First-principles data

Q: What does r2SCAN meta-GGA give for an In atom (neighbours O at 2.07, 2.09, 2.12 and 2.26 Å; nearest metal Ga at 2.81 Å; 2.02 Å from the defect) at an O vacancy holding one H (charge 0; as H on metal; the missing O was bonded to 2 In, 1 Ga and 1 Zn; nearest metals Zn at 1.9 Å, Ga at 1.9 Å, In at 2.0 Å, In at 2.4 Å and Zn at 3.2 Å) in amorphous InGaZnO4 quenched at 3 K/ps (remark: not checked against measurements; a learned potential made the glass; it may ionize in a larger cell; this method's Ga and In couplings were 30 to 70% too small in two measured radicals; the isotropic part lacks core polarization; this form is never the stable one in HSE06)?
A: The isotropic hyperfine constant A_iso of ¹¹⁵In is 1520 MHz, the ¹¹⁵In hyperfine coupling tensor principal component (smallest in magnitude) is 1455 MHz, the middle eigenvalue of the In-115 hyperfine matrix (ordered by magnitude) is 1463 MHz and the principal value of A(¹¹⁵In) with the largest magnitude is 1641 MHz.